Simulation summary

r²SCAN+rVV10 gives KHgSb (#194) a per-atom electron population of the occupied K(3p) states of 6.0, a band center ε_3p − EF of occupied K states of -14.62 eV, a per-atom electron population of the occupied Hg(5d) states of 9.9, a band center ε_5d − EF of occupied Hg states of -7.54 eV, a per-atom electron population of the occupied Sb(5s) states of 1.8 and a band center ε_5s − EF of occupied Sb states of -9.06 eV.

r²SCAN predicts that Pt3AuSn6 (#166) has a per-atom electron population of the occupied Pt(5d) states of 9.0, a band center ε_5d − EF of occupied Pt states of -4.06 eV, a per-atom electron population of the occupied Au(5d) states of 9.6, a band center ε_5d − EF of occupied Au states of -4.83 eV, a per-atom electron population of the occupied Sn(5s) states of 1.5 and a band center ε_5s − EF of occupied Sn states of -7.56 eV.

r²SCAN predicts that CaPt2Ga4 (#62) has a per-atom electron population of the occupied Pt(5d) states of 9.0, a band center ε_5d − EF of occupied Pt states of -3.82 eV, a per-atom electron population of the occupied Ga(4s) states of 1.2, a band center ε_4s − EF of occupied Ga states of -6.57 eV, a per-atom electron population of the occupied Ga(4p) states of 2.2 and a band center ε_4p − EF of occupied Ga states of -3.58 eV.

r²SCAN predicts that TiV (#11) has a per-atom electron population of the occupied Ti(3d) states of 3.0, a band center ε_3d − EF of occupied Ti states of -1.31 eV, a per-atom electron population of the occupied V(3d) states of 3.9 and a band center ε_3d − EF of occupied V states of -1.56 eV.

r²SCAN predicts that MnPtAl (#194) has a per-atom electron population of the occupied Mn(3d) states of 5.5, a band center ε_3d − EF of occupied Mn states of -3.21 eV, a per-atom electron population of the occupied Pt(5d) states of 9.1, a band center ε_5d − EF of occupied Pt states of -4.08 eV, a per-atom electron population of the occupied Al(3p) states of 2.5 and a band center ε_3p − EF of occupied Al states of -3.96 eV.

r²SCAN predicts that MgPd2Al (#123) has a per-atom electron population of the occupied Pd(4d) states of 9.5, a band center ε_4d − EF of occupied Pd states of -3.68 eV, a per-atom electron population of the occupied Al(3p) states of 2.5 and a band center ε_3p − EF of occupied Al states of -3.64 eV.

r²SCAN gives Ta3Nb6Pt (#11) a per-atom electron population of the occupied Ta(5d) states of 3.9, a band center ε_5d − EF of occupied Ta states of -1.73 eV, a per-atom electron population of the occupied Nb(4d) states of 4.3, a band center ε_4d − EF of occupied Nb states of -1.85 eV, a per-atom electron population of the occupied Pt(5d) states of 8.7 and a band center ε_5d − EF of occupied Pt states of -4.24 eV.

r²SCAN predicts that SrCaZnF6 (P-31c) has a per-atom electron population of the occupied Zn(3d) states of 10, an occupied Zn 3d band center relative to the valence band maximum of -2.45 eV, a per-atom electron population of the occupied F(2p) states of 5.8 and an occupied F 2p band center relative to the valence band maximum of -1.86 eV.

r²SCAN+rVV10 predicts that Cs2LiTiSb2 (#72) has a per-atom electron population of the occupied Cs(5p) states of 5.9, an occupied Cs 5p band center relative to the valence band maximum of -9.85 eV, a per-atom electron population of the occupied Ti(3d) states of 2.8, an occupied Ti 3d band center relative to the valence band maximum of -1.08 eV, a per-atom electron population of the occupied Sb(5s) states of 1.7 and an occupied Sb 5s band center relative to the valence band maximum of -8.41 eV.

r²SCAN gives V3Au2 (I4/mmm) a per-atom electron population of the occupied V(3d) states of 3.9, a band center ε_3d − EF of occupied V states of -1.80 eV, a per-atom electron population of the occupied Au(5d) states of 9.6 and a band center ε_5d − EF of occupied Au states of -5.02 eV.

r²SCAN+rVV10 predicts that CaBiAuSe3 (#11) has a per-atom electron population of the occupied Bi(6s) states of 1.9, a band center ε_6s − EF of occupied Bi states of -10.84 eV, a per-atom electron population of the occupied Bi(6p) states of 2.4, a per-atom electron population of the occupied Au(5d) states of 9.6, a band center ε_5d − EF of occupied Au states of -4.51 eV and a per-atom electron population of the occupied Se(4p) states of 4.8.

r²SCAN+rVV10 predicts that HgGa2I2 (#166) has a per-atom electron population of the occupied Hg(5d) states of 9.9, an occupied Hg 5d band center relative to the valence band maximum of -7.76 eV, a per-atom electron population of the occupied Ga(4s) states of 1.8, an occupied Ga 4s band center relative to the valence band maximum of -5.25 eV, a per-atom electron population of the occupied Ga(4p) states of 1.6 and a per-atom electron population of the occupied I(5p) states of 5.1.

r²SCAN+rVV10 gives La3SnO (#44) a per-atom electron population of the occupied La(5d) states of 1.9, a band center ε_5d − EF of occupied La states of -1.91 eV, a per-atom electron population of the occupied La(4f) states of 0.2, a band center ε_4f − EF of occupied La states of -2.05 eV, a per-atom electron population of the occupied Sn(5s) states of 1.4 and a band center ε_5s − EF of occupied Sn states of -7.08 eV.

r²SCAN gives HfCoRuGa (#216) a per-atom electron population of the occupied Ga(4s) states of 1.1, a band center ε_4s − EF of occupied Ga states of -7.66 eV, a per-atom electron population of the occupied Ga(4p) states of 2.4 and a band center ε_4p − EF of occupied Ga states of -3.80 eV.

r²SCAN gives Au5Zn3 (#71) a per-atom electron population of the occupied Au(5d) states of 9.8, a band center ε_5d − EF of occupied Au states of -4.92 eV, a per-atom electron population of the occupied Zn(3d) states of 10 and a band center ε_3d − EF of occupied Zn states of -7.87 eV.

r²SCAN+rVV10 predicts that Rb4KCuSb2 (R-3m) has a per-atom electron population of the occupied Rb(4p) states of 6.0, an occupied Rb 4p band center relative to the valence band maximum of -12.22 eV, a per-atom electron population of the occupied K(3p) states of 6.0, an occupied K 3p band center relative to the valence band maximum of -15.83 eV, a per-atom electron population of the occupied Cu(3d) states of 9.8 and an occupied Cu 3d band center relative to the valence band maximum of -1.90 eV.

r²SCAN gives Y2ZrRhPt2Zn3 (#38) a per-atom electron population of the occupied Pt(5d) states of 9.0, a band center ε_5d − EF of occupied Pt states of -3.77 eV, a per-atom electron population of the occupied Zn(3d) states of 10 and a band center ε_3d − EF of occupied Zn states of -7.32 eV.

r²SCAN predicts that TmZnGa (P63/mmc) has a per-atom electron population of the occupied Ga(4p) states of 3.0 and a band center ε_4p − EF of occupied Ga states of -2.38 eV.

r²SCAN+U gives Tl2FeTiO6 (#146) a per-atom electron population of the occupied Tl(6s) states of 1.0, a band center ε_6s − EF of occupied Tl states of -5.69 eV, a per-atom electron population of the occupied Tl(6p) states of 0.7, a band center ε_6p − EF of occupied Tl states of -4.71 eV, a per-atom electron population of the occupied Fe(3d) states of 5.6 and a band center ε_3d − EF of occupied Fe states of -7.23 eV.

r²SCAN gives CaTi2Al20 (#227) a per-atom electron population of the occupied Ti(3d) states of 3.4, a band center ε_3d − EF of occupied Ti states of -1.98 eV, a per-atom electron population of the occupied Al(3p) states of 2.1 and a band center ε_3p − EF of occupied Al states of -3.99 eV.

r²SCAN gives La6Pt5Au (#12) a per-atom electron population of the occupied Au(5d) states of 9.6 and a band center ε_5d − EF of occupied Au states of -5.22 eV.

r²SCAN+rVV10 gives Na2PbPuSe4 (P2/m) a per-atom electron population of the occupied Se(4p) states of 4.7 and an occupied Se 4p band center relative to the valence band maximum of -2.03 eV.

r²SCAN predicts that HfTi2Si (#63) has a per-atom electron population of the occupied Hf(5d) states of 3.2, a band center ε_5d − EF of occupied Hf states of -1.49 eV, a per-atom electron population of the occupied Ti(3d) states of 2.9, a band center ε_3d − EF of occupied Ti states of -1.21 eV, a per-atom electron population of the occupied Si(3p) states of 3.2 and a band center ε_3p − EF of occupied Si states of -2.84 eV.

r²SCAN gives La2Pd3AlGe4 (#115) a per-atom electron population of the occupied La(5d) states of 2.1, a band center ε_5d − EF of occupied La states of -2.63 eV, a per-atom electron population of the occupied La(4f) states of 0.2, a band center ε_4f − EF of occupied La states of -1.85 eV, a per-atom electron population of the occupied Pd(4d) states of 9.2 and a band center ε_4d − EF of occupied Pd states of -3.70 eV.

r²SCAN gives Sr4Mg3Pd2 (#12) a per-atom electron population of the occupied Pd(4d) states of 9.7 and a band center ε_4d − EF of occupied Pd states of -2.95 eV.

r²SCAN+rVV10 predicts that SbSeCl9 (#11) has a per-atom electron population of the occupied Sb(5s) states of 1.3, an occupied Sb 5s band center relative to the valence band maximum of -10.14 eV, a per-atom electron population of the occupied Sb(5p) states of 2.2, a per-atom electron population of the occupied Se(4p) states of 3.0, a per-atom electron population of the occupied Cl(3p) states of 5.3 and an occupied Cl 3p band center relative to the valence band maximum of -1.70 eV.

r²SCAN gives La3YIn12 (P4/mmm) a per-atom electron population of the occupied In(5s) states of 1.1, a band center ε_5s − EF of occupied In states of -5.17 eV, a per-atom electron population of the occupied In(5p) states of 1.8 and a band center ε_5p − EF of occupied In states of -2.61 eV.

r²SCAN predicts that SrMg3Sn2 (C2/m) has a per-atom electron population of the occupied Sn(5s) states of 1.7, a band center ε_5s − EF of occupied Sn states of -7.58 eV, a per-atom electron population of the occupied Sn(5p) states of 4.2 and a band center ε_5p − EF of occupied Sn states of -2.35 eV.

r²SCAN+rVV10 gives C12H10Cl2N2Zn (#2) a per-atom electron population of the occupied C(2p) states of 2.8, an occupied C 2p band center relative to the valence band maximum of -4.78 eV, a per-atom electron population of the occupied Cl(3p) states of 5.7 and an occupied Cl 3p band center relative to the valence band maximum of -1.37 eV.

r²SCAN predicts that CoRu3Ga4 (#123) has a per-atom electron population of the occupied Ga(4p) states of 2.1 and a band center ε_4p − EF of occupied Ga states of -4.13 eV.

r²SCAN+rVV10 predicts that CsAgCu2S2 (#12) has a per-atom electron population of the occupied S(3p) states of 5.0 and an occupied S 3p band center relative to the valence band maximum of -3.20 eV.

r²SCAN+rVV10 gives C16H12FNO5S (P-1) a per-atom electron population of the occupied C(2p) states of 2.7, an occupied C 2p band center relative to the valence band maximum of -4.66 eV, a per-atom electron population of the occupied H(1s) states of 0.7, an occupied H 1s band center relative to the valence band maximum of -5.24 eV, a per-atom electron population of the occupied O(2p) states of 4.6 and an occupied O 2p band center relative to the valence band maximum of -3.98 eV.